Simulation summary

Within r2SCAN, Fe₃VSc₄O₁₂ (space group P1̄) is found to have a D(E) averaged from about 0.4 eV below to about 0.4 eV above E_F of 0.311 states/eV per atom, a spin polarisation near the Fermi level of -38.76 %, a max. atomic spin moment m_s of 3.927 μ_B and an excess enthalpy over a mechanical mixture of Pnma ScVO₃ and Pnma ScFeO₃ of -1.692 meV per atom. Gold incorporated on the platinum sublattice (Au_Pt) in Ni₂PtRu (space group P4/mmm) (1 of 8 replaced) was studied in HISS, where its D(E) averaged from about 0.4 eV below to about 0.4 eV above E_F equals 0.551 states/eV per atom. Within PBEsol+U, oxygen incorporated on the nitrogen sublattice (O_N) (site 1 of 2) in ZnMn₄N₃ (space group P6₃/mmc) (with 16.7% oxygen) is found to have a D(E) averaged from about 0.4 eV below to about 0.4 eV above E_F of 0.346 states/eV per atom, a spin polarisation near the Fermi level of 42.72 %, a net spin magnetisation per cell of 32.89 μ_B and a max. atomic spin moment m_s of 4.320 μ_B. Within r2SCAN, Nb6Mn7 (space group R-3m) is found to have a D(E) averaged from about 0.4 eV below to about 0.4 eV above E_F of 1.243 states/eV per atom, a Hill shear modulus of 68.78 GPa, a VRH Young's modulus of 188.3 GPa, an elastic constant C11 of 349.3 GPa, an elastic constant C12 of 211.5 GPa and an elastic constant C13 of 170.0 GPa. Pt2Ni3CuAl6 (space group Cm) was studied in HSE06, where its D(E) averaged from about 0.4 eV below to about 0.4 eV above E_F equals 0.220 states/eV per atom. SnGe7Te4 (space group Cm) was studied in LDA, where its D(E) averaged from about 0.4 eV below to about 0.4 eV above E_F equals 0.228 states/eV per atom. Within r2SCAN, Au substituting for Zn (site 1 of 3) in YbZn11 (space group I41/amd) (1 in 22) (remark: doubtful: the average over energy may be far from the value at the Fermi level itself, and can even change the other way) is found to have a D(E) averaged from about 0.4 eV below to about 0.4 eV above E_F of 1.105 states/eV per atom. Within PBEsol, W substituting for Cr in CrRu3 (space group P-6m2) (1 in 9) is found to have a D(E) averaged from about 0.4 eV below to about 0.4 eV above E_F of 1.019 states/eV per atom. Within MS-PBEl, hafnium incorporated on the titanium sublattice (Hf_Ti) in Co₃TaTi₂ (space group P4/mmm) (1 of 8 replaced) (remark: doubtful: the cells may be in different spin or electronic states, so their differences needn't come from the stated change) is found to have a D(E) averaged from about 0.4 eV below to about 0.4 eV above E_F of 0.718 states/eV per atom, a spin polarisation near the Fermi level of 26.39 %, a net spin magnetisation per cell of 11.31 μ_B and a max. atomic spin moment m_s of 1.198 μ_B. Neutral nickel on the silver site (Ni_Ag) (site 7 of 8) in In₅Ag₈Ni (space group Pm) (28-atom supercell) was studied in BEEF-vdW, where its D(E) averaged from about 0.4 eV below to about 0.4 eV above E_F equals 0.388 states/eV per atom. Within r2SCAN, Ba substituting for Sr in Sr2PdIn2Sn4 (space group I4/mmm) (1 in 8) is found to have a D(E) averaged from about 0.4 eV below to about 0.4 eV above E_F of 0.467 states/eV per atom. A neutral Au vacancy in Fe2Pd5Au (space group Pbam) (32-atom cell) was studied in r²SCAN+rVV10, where its D(E) averaged from about 0.4 eV below to about 0.4 eV above E_F equals 0.695 states/eV per atom, its spin polarisation near the Fermi level equals -56.21 %, its net spin magnetisation per cell equals 34.17 μ_B and its max. atomic spin moment m_s equals 3.609 μ_B. Within r2SCAN, neutral interstitial carbon (Cᵢ) in NiMoSrP₂ (space group I4̄m2) (25-atom supercell) is found to have a D(E) averaged from about 0.4 eV below to about 0.4 eV above E_F of 0.433 states/eV per atom. Antimony incorporated on the tin sublattice (Sb_Sn) (site 5 of 5) in Sn₅Ge₄Si (space group Cm) (with 10% antimony) was studied in r²SCAN+D3(BJ)-ATM, where its D(E) averaged from about 0.4 eV below to about 0.4 eV above E_F equals 0.238 states/eV per atom. Within optPBE-vdW, hafnium incorporated on the calcium sublattice (Hf_Ca) in Al₉LaCa₂ (space group R3̄m) (1 of 8 replaced) is found to have a D(E) averaged from about 0.4 eV below to about 0.4 eV above E_F of 0.455 states/eV per atom. Beryllium incorporated on the germanium sublattice (Be_Ge) in Hf₅Ge₃ (space group P6₃/mcm) (1 of 12 replaced) was studied in PBEsol, where its D(E) averaged from about 0.4 eV below to about 0.4 eV above E_F equals 0.488 states/eV per atom.